Simulation summary

We ran optB86b-vdW on Nb2Ru3In (P4/mmm) and found that its density of states N(E) averaged over approximately E<sub>F</sub> ± 0.4 eV is 0.922 states/eV per atom.
We ran DFT-HSE06 on a neutral germanium-site vacancy (V<sub>Ge</sub>) in Ga<sub>2</sub>Co<sub>3</sub>Ge (Cmmm, #65) (cell size N<sub>atoms</sub> = 24) and found that its density of states N(E) averaged over approximately E<sub>F</sub> ± 0.4 eV is 0.333 states/eV per atom, its spin polarization ratio near the Fermi energy is -27.96 % and its maximum local spin moment is 1.266 Bohr magnetons.
We ran DFT-HSE06 on a (110) slab of MnV<sub>2</sub>Ti<sub>2</sub> (I4/mmm, #139) (8.5 Å thick) and found that its computed E<sub>g</sub> is 0.0 eV.
When a nanosheet of Sb<sub>2</sub>STe<sub>2</sub> (R-3m, #166) (1 ML) is calculated with rVV10, the harmonic mean of the directional hole effective masses is 0.257 m0.